DFT results

| formula | space group | system | method | work function [eV] |
|---|---|---|---|---|
| Sc2SbTe | R-3m | (10-17) surface | DFT-r2SCAN | 3.79 |